r2SCAN on r2SCAN+rVV10 geometries gives a surface Ge atom (bonded to 3 Ge, and to Si of the adsorbate; 0.4 Å below the adsorbate-free surface's top heavy atom) beside reacted SiH2Cl2 (split into ClH2Si (on Ge) and Cl (on Ge)) on clean Ge(100)-p(2×2) surface with asymmetric dimers (coverage 0.78 per nm²) (remark: other products may be lower) a Bader atomic charge q(Ge) in the electronic ground state of -0.12 e and a Q_Bader of Ge (final state, incl. core-hole charge) of -0.63 e.